r2SCAN predicts that BaGeS2 (Pm) has a Ge-site bond length averaged over the 3 nearest neighbours of 2.438 Å.